Crystal & Symmetry & Theory & Remark & E − E(P4/mmm ordering) [meV/atom] \\
\hline
Rb4HCl3 & Imma, orthorhombic & MS2 & doubtful: it includes the strain energy of another functional's geometry & -1.671 \\
TiNbN2 & R-3m & MACE-MPA-0 (machine-learned potential) & - & -38.36 \\
ordered Mg0.75Zn0.25O & Imma, orthorhombic & PBE & - & -1.711 \\
CoNi3Si8 & I4/mmm & SevenNet-l3i5 (machine-learned potential) & - & 4.563 \\
ordered Sc0.5Ga0.5N & Fd-3m, cubic & PET-OMAD-S (machine-learned potential) & - & -53.32 \\
CrTiN2 & R-3m, rhombohedral & PET-OMat-S (machine-learned potential) & - & -12.92 \\
ordered Ga0.25Sc0.75N & Imma, orthorhombic & PET-OMat-S (machine-learned potential) & - & -1.097 \\